SnPb2TeO4Br2 in Amm2, -1.2% biaxial strain in the (100) plane | r2SCAN+SOC | electron effective mass m*: 0.35 m_0
GeF4 in C2/c | HSE06+D3 | electron effective mass m*: 0.73 m_0
ZnAl4As4Te in R3m | r²SCAN | electron effective mass m*: 0.35 m_0
monoclinic C$_6$H$_4$Br$_2$O$_2$S in Pc, No. 7, +2% biaxial strain parallel to (001) | rVV10 | electron effective mass m*: 0.92 m_0
Ca4Bi2O in I4/mmm, +3% biaxial strain in the (100) plane | r²SCAN | electron effective mass m*: 0.25 m_0
Pb2CdHgSe4 in I-42m | HSE | electron effective mass m*: 0.28 m_0
HgCd3S2Se2 in R3m | r²SCAN | electron effective mass m*: 0.07 m_0
tetragonal Cs$_2$HfBr$_5$I in I4mm, No. 107, +2% biaxial strain parallel to (110) | HLE17 (remark: doubtful) | electron effective mass m*: 2.88 m_0
cubic Sr$_2$ScAgO$_6$ in Fm-3m, No. 225 | TASK (remark: doubtful) | electron effective mass m*: 0.44 m_0
triclinic C$_4$H$_5$N$_3$O$_2$ in P1, No. 1, uniaxial strain ε = +1.5% along [100] | rVV10 (remark: doubtful) | electron effective mass m*: 2.51 m_0
SnSc2Se4 in R-3m | rev-vdW-DF2 | electron effective mass m*: 1.13 m_0
rhombohedral C$_6$H$_{18}$Cr$_2$N$_{12}$ in R-3, No. 148, uniaxial strain ε = -1.6% along [1-100] | r2SCAN+rVV10 (remark: doubtful) | electron effective mass m*: 3.95 m_0